Calculated properties

Within r²SCAN+rVV10, AuS₂Sb (P2₁/m) is found to have a net magnetic moment of 0.00 μB per atom.
Within DFT (PBEsol), Ti3NiCu2 (P-3m1) is found to have a net magnetic moment of 0.00 μB per atom.
Within DFT (r2SCAN), SrMn₃HfN₅ (strontium manganese hafnium nitride) (Pmmn) is found to have a net magnetic moment of 0.00 μB per atom.
Be₂TiO₄ (beryllium titanium oxide) (C2/c) was studied in DFT (r2SCAN), where its net magnetic moment equals 0.00 μB per atom.
NiSn₂O₅ (nickel tin oxide) (Cc) was studied in r²SCAN+U+rVV10, where its net magnetic moment equals 0.00 μB per atom.
Within r²SCAN+U, AgCrVO4 (P-1) is found to have a net magnetic moment of 0.29 μB per atom.
Within r²SCAN+U, YNiO₃ (yttrium nickel oxide) (P2₁/c) is found to have a net magnetic moment of 0.20 μB per atom.
Within r²SCAN+rVV10, Cu₅Sn₂Ta₂Te₁₀ (copper tin tantalum telluride) (P4̄) is found to have a net magnetic moment of 0.00 μB per atom.
Within DFT (r2SCAN), VWN₃ (vanadium tungsten nitride) (P2₁2₁2) (remark: the magnetic order is undecided) is found to have a net magnetic moment of 0.15 μB per atom.
Within DFT (r2SCAN), FSbSr₂ (R3̄m) is found to have a net magnetic moment of 0.00 μB per atom.
Within DFT (r2SCAN), Y2IrO5 (P212121) is found to have a net magnetic moment of 0.12 μB per atom.
Within r²SCAN+rVV10, AsCrSe₄Zr₂ (P3m1) (remark: the magnetic order is undecided) is found to have a net magnetic moment of 0.36 μB per atom.